Simulation summary

r²SCAN predicts that Ag3SF [R3] has a band gap pressure coefficient of 29.6 meV/GPa, a calculated change in band gap per unit volumetric strain of -1.45 eV, a calculated direct-gap volume deformation potential a$_V$ of -1.74 eV and a bulk modulus under hydrostatic loading of 49.0 GPa. r²SCAN gives Ba$_3$TeO$_6$ [R-3, No. 148] a band gap pressure coefficient of 67.9 meV/GPa, a calculated change in band gap per unit volumetric strain of -5.63 eV, a calculated direct-gap volume deformation potential a$_V$ of -6.07 eV and a bulk modulus under hydrostatic loading of 83.0 GPa. r2SCAN+rVV10 predicts that KH7C3O3 [C2/m] has a band gap pressure coefficient of 115 meV/GPa, a calculated change in band gap per unit volumetric strain of -2.61 eV, a calculated direct-gap volume deformation potential a$_V$ of -3.31 eV and a bulk modulus under hydrostatic loading of 22.6 GPa. r²SCAN gives Ta$_3$P$_6$TeO$_{24}$ [R3, No. 146] a band gap pressure coefficient of 22.1 meV/GPa, a calculated change in band gap per unit volumetric strain of -1.11 eV, a calculated direct-gap volume deformation potential a$_V$ of -1.09 eV and a bulk modulus under hydrostatic loading of 50.4 GPa. r2SCAN+rVV10 gives C4H14Br4N2Pd [P21/c] a band gap pressure coefficient of -147 meV/GPa, a calculated change in band gap per unit volumetric strain of 2.87 eV, a calculated direct-gap volume deformation potential a$_V$ of 2.76 eV and a bulk modulus under hydrostatic loading of 19.5 GPa. r2SCAN+rVV10 predicts that CaSn(H2PO2)6 [R-3] has a band gap pressure coefficient of -42.8 meV/GPa, a calculated change in band gap per unit volumetric strain of 0.70 eV, a calculated direct-gap volume deformation potential a$_V$ of 0.34 eV and a bulk modulus under hydrostatic loading of 16.2 GPa. r2SCAN+U predicts that Ba$_2$MnRuO$_6$ [C2/m, No. 12] has a band gap pressure coefficient of -12.8 meV/GPa, a calculated change in band gap per unit volumetric strain of 1.66 eV, a calculated direct-gap volume deformation potential a$_V$ of 1.68 eV, a normalized volume derivative of the magnetic moment, (V/M)(dM/dV) of 0.48 and a bulk modulus under hydrostatic loading of 130 GPa. r2SCAN+U predicts that ZnCoTi(PO$_4$)$_3$ [R3c, No. 161] has a band gap pressure coefficient of 28.3 meV/GPa, a calculated change in band gap per unit volumetric strain of -4.13 eV, a calculated direct-gap volume deformation potential a$_V$ of -4.11 eV, a normalized volume derivative of the magnetic moment, (V/M)(dM/dV) of 0.00 and a bulk modulus under hydrostatic loading of 146 GPa. r²SCAN gives ZnGa$_2$SeS$_3$ [P1, No. 1] a band gap pressure coefficient of 78.7 meV/GPa, a calculated change in band gap per unit volumetric strain of -3.89 eV, a calculated direct-gap volume deformation potential a$_V$ of -3.89 eV and a bulk modulus under hydrostatic loading of 49.4 GPa. r²SCAN predicts that Mg2VO3(PO4) [Cm] has a band gap pressure coefficient of 8.7 meV/GPa, a calculated change in band gap per unit volumetric strain of -0.96 eV and a bulk modulus under hydrostatic loading of 111 GPa. r2SCAN+U predicts that Cr(BF$_4$)$_2$ [C2/c, No. 15] has a band gap pressure coefficient of -121 meV/GPa, a calculated change in band gap per unit volumetric strain of 1.86 eV, a calculated direct-gap volume deformation potential a$_V$ of 1.75 eV, a normalized volume derivative of the magnetic moment, (V/M)(dM/dV) of 0.01 and a bulk modulus under hydrostatic loading of 15.3 GPa. r2SCAN+rVV10 predicts that GeH4 [P212121] has a band gap pressure coefficient of -3.2 meV/GPa, a calculated change in band gap per unit volumetric strain of 0.02 eV, a calculated direct-gap volume deformation potential a$_V$ of 0.01 eV and a bulk modulus under hydrostatic loading of 5.0 GPa. r²SCAN gives MgCd$_2$O$_3$ [P-3m1, No. 164] a band gap pressure coefficient of 20.2 meV/GPa, a calculated change in band gap per unit volumetric strain of -3.05 eV, a calculated direct-gap volume deformation potential a$_V$ of -3.47 eV and a bulk modulus under hydrostatic loading of 151 GPa. r²SCAN gives Ba$_2$Zn(PO$_4$)$_2$ [C2/m, No. 12] a band gap pressure coefficient of 34.8 meV/GPa, a calculated change in band gap per unit volumetric strain of -2.27 eV, a calculated direct-gap volume deformation potential a$_V$ of -2.87 eV and a bulk modulus under hydrostatic loading of 65.2 GPa. r²SCAN predicts that SrTcO$_3$ [Imma, No. 74] has a band gap pressure coefficient of 5.9 meV/GPa, a calculated change in band gap per unit volumetric strain of -1.10 eV, a calculated direct-gap volume deformation potential a$_V$ of -0.74 eV, a normalized volume derivative of the magnetic moment, (V/M)(dM/dV) of 0.51 and a bulk modulus under hydrostatic loading of 188 GPa. r²SCAN gives Al$_5$As$_3$S$_3$ [Pmm2, No. 25] a band gap pressure coefficient of -59.1 meV/GPa, a calculated change in band gap per unit volumetric strain of 3.06 eV, a calculated direct-gap volume deformation potential a$_V$ of 3.06 eV and a bulk modulus under hydrostatic loading of 51.7 GPa. r²SCAN gives Ba$_2$CuZnO$_4$ [P4/mmm, No. 123] a band gap pressure coefficient of 6.3 meV/GPa, a calculated change in band gap per unit volumetric strain of -0.45 eV, a calculated direct-gap volume deformation potential a$_V$ of -0.53 eV, a normalized volume derivative of the magnetic moment, (V/M)(dM/dV) of 0.14 and a bulk modulus under hydrostatic loading of 72.4 GPa. r2SCAN+rVV10 predicts that CaMg$_2$SbAs [P3m1, No. 156] has a band gap pressure coefficient of -17.3 meV/GPa, a calculated change in band gap per unit volumetric strain of 0.85 eV, a calculated direct-gap volume deformation potential a$_V$ of -3.14 eV and a bulk modulus under hydrostatic loading of 49.3 GPa. r2SCAN+U predicts that Fe(BF$_4$)F [C2/c, No. 15] has a band gap pressure coefficient of 37.0 meV/GPa, a calculated change in band gap per unit volumetric strain of -0.71 eV, a calculated direct-gap volume deformation potential a$_V$ of -0.70 eV, a normalized volume derivative of the magnetic moment, (V/M)(dM/dV) of 0.00 and a bulk modulus under hydrostatic loading of 19.2 GPa. r2SCAN+U gives Sn$_2$MoO$_6$ [P321, No. 150] a band gap pressure coefficient of 30.8 meV/GPa, a calculated change in band gap per unit volumetric strain of -6.26 eV, a calculated direct-gap volume deformation potential a$_V$ of -6.18 eV, a normalized volume derivative of the magnetic moment, (V/M)(dM/dV) of 0.07 and a bulk modulus under hydrostatic loading of 203 GPa. r2SCAN+rVV10 predicts that C10H20MgO12 [P-1] has a band gap pressure coefficient of -31.9 meV/GPa, a calculated change in band gap per unit volumetric strain of 0.68 eV, a calculated direct-gap volume deformation potential a$_V$ of 0.68 eV and a bulk modulus under hydrostatic loading of 21.2 GPa. r2SCAN+U+rVV10 predicts that CoO$_2$ [C2/m, No. 12] has a band gap pressure coefficient of -28.8 meV/GPa, a calculated change in band gap per unit volumetric strain of 1.32 eV, a calculated direct-gap volume deformation potential a$_V$ of 0.88 eV, a normalized volume derivative of the magnetic moment, (V/M)(dM/dV) of 0.25 and a bulk modulus under hydrostatic loading of 45.9 GPa. r²SCAN predicts that Zn2SnSiN4 [I-4] has a band gap pressure coefficient of 27.5 meV/GPa, a calculated change in band gap per unit volumetric strain of -4.96 eV, a calculated direct-gap volume deformation potential a$_V$ of -4.36 eV and a bulk modulus under hydrostatic loading of 180 GPa. r2SCAN+rVV10 predicts that C$_{20}$H$_{18}$Fe$_3$N$_4$O$_{18}$ [P-1, No. 2] has a band gap pressure coefficient of -30.6 meV/GPa, a calculated change in band gap per unit volumetric strain of 1.29 eV, a calculated direct-gap volume deformation potential a$_V$ of 1.28 eV, a normalized volume derivative of the magnetic moment, (V/M)(dM/dV) of -0.31 and a bulk modulus under hydrostatic loading of 42.2 GPa. r2SCAN+rVV10 predicts that SrGe$_3$Se$_4$ [Pm, No. 6] has a band gap pressure coefficient of -30.9 meV/GPa, a calculated change in band gap per unit volumetric strain of 1.16 eV, a calculated direct-gap volume deformation potential a$_V$ of 1.16 eV and a bulk modulus under hydrostatic loading of 37.6 GPa. r2SCAN+rVV10 predicts that ZrTiS$_4$ [P2/m, No. 10] has a band gap pressure coefficient of -143 meV/GPa, a calculated change in band gap per unit volumetric strain of 4.46 eV and a bulk modulus under hydrostatic loading of 31.3 GPa. r²SCAN predicts that EuZnSbF [P4/nmm, No. 129] has a band gap pressure coefficient of 6.2 meV/GPa, a calculated change in band gap per unit volumetric strain of -0.32 eV, a calculated direct-gap volume deformation potential a$_V$ of -0.32 eV, a normalized volume derivative of the magnetic moment, (V/M)(dM/dV) of 0.03 and a bulk modulus under hydrostatic loading of 51.2 GPa. r²SCAN predicts that CaLa$_2$S$_2$F$_4$ [I4/mmm, No. 139] has a band gap pressure coefficient of -18.0 meV/GPa, a calculated change in band gap per unit volumetric strain of 1.71 eV, a calculated direct-gap volume deformation potential a$_V$ of 1.71 eV and a bulk modulus under hydrostatic loading of 94.8 GPa. r²SCAN gives diopside-type CaMgGe$_2$O$_6$ a band gap pressure coefficient of 36.7 meV/GPa, a calculated change in band gap per unit volumetric strain of -3.78 eV, a calculated direct-gap volume deformation potential a$_V$ of -3.65 eV and a bulk modulus under hydrostatic loading of 103 GPa. r²SCAN gives marcasite FeS$_2$ a band gap pressure coefficient of 10.3 meV/GPa, a calculated change in band gap per unit volumetric strain of -1.59 eV, a calculated direct-gap volume deformation potential a$_V$ of -0.91 eV and a bulk modulus under hydrostatic loading of 155 GPa. In experiments on it, the bulk modulus is 146.5 GPa (marcasite, 298 K, DAC XRD compression). In experiments on FeS2 (pyrite, Pa-3), the pressure slope of the gap is -11.3 meV/GPa (linear decrease up to 28 GPa). r2SCAN+rVV10 gives BaSr$_2$CaTe$_4$ [P2/m, No. 10] a band gap pressure coefficient of -67.5 meV/GPa, a calculated change in band gap per unit volumetric strain of 2.46 eV, a calculated direct-gap volume deformation potential a$_V$ of 2.46 eV and a bulk modulus under hydrostatic loading of 36.4 GPa. r2SCAN+rVV10 gives KRe$_2$O$_4$F$_7$ [P2/c, No. 13] a band gap pressure coefficient of -33.3 meV/GPa, a calculated change in band gap per unit volumetric strain of 0.73 eV, a calculated direct-gap volume deformation potential a$_V$ of 0.73 eV and a bulk modulus under hydrostatic loading of 21.8 GPa.